Calculated properties

When the lanthanum–hydrogen complex (La(Hf)–Hᵢ) in monoclinic HfO₂ [P2₁/c] (net spin 1 μB at charge -1 and 0 μB at charge -2, in a metastable form at charge -1) is calculated with HSE (remark: one charge is never the lowest (negative U); such values missed their lab check), the PL band width W(0 K) for electron capture by the -1 state is 0.56 eV.